First-principles data

[HSEsol] monoclinic NiCu₄Al₂ intermetallic [Cm, monoclinic], (010) slab, film thickness 3.6 Å (remark: doubtful): electronic density of states near the Fermi level (within about 0.2 eV) = 0.355 states/eV per atom
[SG4] monoclinic Ti₃Rh₂Pt₂ intermetallic [C2/m, monoclinic], (001) slab, film thickness 6.3 Å: electronic density of states near the Fermi level (within about 0.2 eV) = 0.812 states/eV per atom